Crystal  Symmetry  Case  Theory  Remark  Result
AlGaNAs  P3m1, trigonal  -  PW91  -  density of states within about 0.2 eV of the Fermi level 0.144 states/eV per atom
B2 AlRu  -  (110) surface plane, 6.4 Å thick film  DFT-PBEsol  -  density of states within about 0.2 eV of the Fermi level 0.995 states/eV per atom
NiVSi  F4̄3m, cubic  (110) surface plane, 5.7 Å thick film  DFT-PBEsol  doubtful  density of states within about 0.2 eV of the Fermi level 0.570 states/eV per atom; spin polarisation near the Fermi level -10.30 %
NiHfGeSi  Pmn2₁, orthorhombic  (100) surface plane, 5.8 Å thick film  DFT-PBEsol  -  density of states within about 0.2 eV of the Fermi level 0.593 states/eV per atom
MoHfN₂  P6̄m2, hexagonal  (112̄0) surface plane, 5.9 Å thick film  DFT-r2SCAN  -  density of states within about 0.2 eV of the Fermi level 0.628 states/eV per atom
SnSi₂CGe₂  Imm2, orthorhombic  (010) surface plane, 7.7 Å thick film  DFT (LDA)  -  density of states within about 0.2 eV of the Fermi level 0.401 states/eV per atom
ZrTaS₄  P2/m, monoclinic  2D slab, 1-layer-thick film  DFT (LDA)  -  density of states within about 0.2 eV of the Fermi level 0.377 states/eV per atom
NiFe₄  C2/m, monoclinic  -  DFT-PBE  -  density of states within about 0.2 eV of the Fermi level 1.053 states/eV per atom; spin polarisation near the Fermi level -24.12 %; largest spin moment on one atom 2.450 μB
AgAu₂  Immm, orthorhombic  (010) surface plane, 8.2 Å thick film  DFT (LDA)  -  density of states within about 0.2 eV of the Fermi level 0.330 states/eV per atom
NiPtGeSi  P4mm, tetragonal  (110) surface plane, 4.7 Å thick film  DFT-PBEsol  -  density of states within about 0.2 eV of the Fermi level 0.257 states/eV per atom
Fe₂CsAs₂  I4/mmm, tetragonal  (101) surface plane, 10.8 Å thick film  DFT-PBEsol  -  density of states within about 0.2 eV of the Fermi level 0.852 states/eV per atom; spin polarisation near the Fermi level -49.37 %; largest spin moment on one atom 2.213 μB
TaNbN2  Imm2  (100) surface, 7.3 Å film  WC  -  density of states within about 0.2 eV of the Fermi level 0.525 states/eV per atom